DFT results

formula	case	method	remark	core-level N 1s binding-energy shift relative to N bonded to 2 C and Hf in gaseous Hf(NEt2)4 [eV]
hydroxyl-covered monoclinic HfO₂(1̄11) with OH densities of 2.3 nm⁻² (terminal) and 2.3 nm⁻² (bridging)	N atom (in C8H21HfN2O; bonded to 2 C and Hf, and to Hf of the surface) of the adsorbed product of the step O-Hf(NEt2)3* + H2O → O-Hf(NEt2)2(OH)* + HNEt2 (earlier: Hf(NEt2)4 binds at O-H and loses NEt2 as HNEt2), adsorbed at a surface density of 0.76 × 10¹⁴ per cm²	r2SCAN ΔSCF on r2SCAN+rVV10 geometries	not checked against measurements; the product may have lower forms	0.46